Calculated properties

According to PBEsol, the (10-10) surface of TaNbN2 (P-3m1) (5.0 Å film) has a mean density of states in a window of roughly ±0.2 eV centred on EF of 0.620 states/eV per atom.

At the PBEsol level, the (111) face of damiaoite (In2Pt) (14.9 Å thin film) shows a mean density of states in a window of roughly ±0.2 eV centred on EF of 0.386 states/eV per atom.